RuH(PF2)2* dissociation into RuH(PF2)* and PF2* on Ru(0001) | rev-vdW-DF2 (remark: an earlier saddle may be higher) | TS Ru···P distance (bond cleavage) 3.57 angstrom | rigid-slab imaginary frequency at the first-order saddle point, given as a positive number 30 1/cm | transition-state net Bader charge of the adsorbate -0.30 e | ZPE correction to the forward barrier 0.02 eV
β-Si3N4(0001) with surface group densities of 6.0 nm⁻² for NH2 and 6.0 nm⁻² for NH, etch step (*N)2(*NH)Si(OCH3) + HF(g) + H2O(g) → (*N)2SiF(OCH3)···*NH2 + H2O(g) (HF adding across the Si-N back bond (to *NH), with H2O as the proton's relay), computational cell spanning 1.50 nm² in the surface plane | transition-state theory on HSE06-D3(BJ)//r2SCAN+rVV10 with a CCSD(T) cluster correction (remark: r2SCAN+rVV10 missed its lab check on barriers; the products lie above the transition state) | log10(k/s⁻¹) for barrier crossing from the adsorbed state at 25 °C -9.4 | log10(k/s⁻¹) for barrier crossing from the adsorbed state at 250 °C -0.2 | log10(k/s⁻¹) for barrier crossing from the adsorbed state at 600 °C 4.7
gas-phase reaction Hf(OtBu)4 + H2O → Hf(OH)(OtBu)3 + tBuOH | ωB97M-V//PBE0-D3(BJ) (remark: not checked against measurements) | reaction enthalpy at 298 K 14.0 kJ mol⁻¹ | ΔG_rxn at 298 K and 1 bar 7 kJ mol⁻¹ | ΔG_rxn at 500 K and 1 bar 0.0 kJ mol⁻¹ | ΔG_rxn at 700 K and 1 bar -9 kJ mol⁻¹
InGaZnO4 quenched into the amorphous state at 3 K ps⁻¹, O atom (neighbours In at 2.02 Å (which has 5 O), In at 2.05 Å (5 O), In at 2.17 Å (5 O); 2.24 Å from the defect) at an O vacancy (charge +2; the missing O was bonded to 3 In; nearest metals In at 2.3 Å, In at 2.6 Å, In at 2.7 Å, Ga at 2.8 Å and Ga at 3.1 Å) | r²SCAN (remark: such values missed their lab check; a learned potential made the glass) | NQCC C_Q for ¹⁷O 5.81 MHz | asymmetry ηQ of the quadrupole coupling tensor 0.36
bare tungsten(110), reaction [C2H3O2]* + MoCl5 → Cl* + [C2H3O2]MoCl4* at a full inhibitor layer of acetic acid (bound by AcOH → C2H3O2* + ½ H2; 7.4 per nm²), cell footprint 1.48 nm² | optB88-vdW//r2SCAN+rVV10 (remark: not checked against measurements) | energy of the transition state with respect to the separated reactants 1.27 eV | reaction energy with the products still adsorbed, referenced to the separated reactants -0.52 eV
atomic N adsorbed on hydroxylated rutile SnO2(110), with 4.7 terminal OH and 4.7 bridging OH per nm², coverage 0.78 per nm², reacted: NO (with O from the surface, on Sn) | RPBE-D3//r2SCAN+rVV10 (remark: not checked against measurements; depends on the slab's thickness; other products may be lower) | adsorption energy of the reacted state relative to the gas-phase molecule (negative if exothermic) -1.94 eV
reaction MoCp(CO)2(NO)* → MoCp(CO)(NO)* + CO* on Mo(110) precovered with 1.1 (Cp) per nm², 1.75 nm² of surface per periodic cell | r2SCAN+rVV10//rev-vdW-DF2 (remark: the same calculation in rev-vdW-DF2 missed its lab check on clean surfaces' barriers; the barrier may be too high, as the path starts above the reactants' lowest state) | apparent activation energy relative to the gas-phase reactant -6.09 eV
a-SiO2 with 4.1 F/nm², reaction MoCl5 → MoCl4* + Cl*, 1.45 nm² slab cell, gas phase at 10 Pa | transition-state theory on HSE06-D3(BJ)//r2SCAN+rVV10 (remark: r2SCAN+rVV10 missed its lab check on sticking probabilities; one patch of a glass that a learned potential made; the slab has a lower form; with estimated vibrations) | log10 of the first-order rate constant for reaction of the adsorbed species, in s⁻¹, at 250 °C -15.4
gas-phase reaction AlCl2(OEt) → AlHCl2 + MeCHO | ωB97M(2)//PBE0-D3(BJ) (remark: not checked against measurements) | reaction enthalpy at 298 K 187.7 kJ mol⁻¹
pair of neutral C and Ga atoms in vacuum, most stable electronic state found, E = 0 for the dissociated atoms | scalar-relativistic ωB97M-V (remark: not checked against measurements) | pair potential V(r) at r = 1.5 Å 0.125 eV | pair potential V(r) at r = 1.6 Å -1.384 eV
clean (0001) surface of cobalt, Br atom (bonded to 3 Co of the surface) of reacted HBr (split into Br (on Co) and H (on Co)), adsorbed at a surface density of 1.19 × 10¹⁴ per cm² | PBEsol ΔSCF on r2SCAN+rVV10 geometries (remark: not checked against measurements; other products may be lower) | Br 3d5/2 binding energy shift relative to Br bonded to H in gas-phase HBr (work function of the adsorbate-free surface added) -3.17 eV
gas-phase abstraction pathway from TaCl5 + SiCl3 to TaCl4 + SiCl4 | ωB97X-D3(BJ) | internuclear separation of the reacting Ta–Cl bond in the first reactant 2.27 angstrom | Mayer bond order (MBO) of the reactive Ta–Cl bond in the first reactant 1.22 | first reactant's Hirshfeld charge on tantalum 0.61 e
reaction [Si(C3H2O4)(OH)3]⁻ + H2O ⇌ [Si(C3H2O4)(OH)4]²⁻ + H⁺ in aqueous solution, ligand, in any protonation state: malonate | DLPNO-CCSD(T)/CBS//B3LYP-D4 plus ωB97M-V/SMD solvation with no outer waters and a literature proton hydration energy (remark: the same calculation in ωB97M-V/SMD missed its lab check; the method's mean absolute error on like measurements is 4.4 log units) | acid dissociation exponent at 25 °C 10.4
4H-SiC (P63mc), Cr on Si's site, 4H polytype, charge +1, spin 1/2, on the hexagonal site of Si, about C1 symmetry, nucleus: Si with 4 C at 1.87 to 1.91 Å, 3.1 Å from the atom with the most spin, the higher in isotropic coupling's size of 2 such | r2SCAN on HSE06 geometries (remark: the isotropic part lacks core polarization) | ²⁹Si a_iso -18.4 MHz | silicon-29 dipolar hyperfine coupling constant (A∥ − A_iso)/2 -2.18 MHz
SiN(a) → N(a) + Si(a) dissociation step on the Ir(111) facet | rev-vdW-DF2 | TS N···Si distance (bond cleavage) 2.28 angstrom | rigid-slab imaginary frequency at the first-order saddle point, given as a positive number 154 1/cm | transition-state net Bader charge of the adsorbate 0.12 e | ZPE correction to the forward barrier -0.01 eV
hydroxylated (-111) surface of monoclinic HfO2 with 2.3 terminal OH/nm² and 2.3 bridging OH/nm², band of the Hf-Cl stretch of Cl bonded to Hf (one mode per cell) at the reacting site after the step O-H* + O-HfCl3* → (O)2HfCl2* + HCl (earlier: HfCl4 binds at O-H and loses Cl as HCl), cell covering 1.3 square nanometres | r2SCAN+rVV10 (remark: such values missed their lab check in r2SCAN+rVV10; the product may have lower forms) | band position (harmonic approximation) 375 1/cm | harmonic frequency with H replaced by D 375 1/cm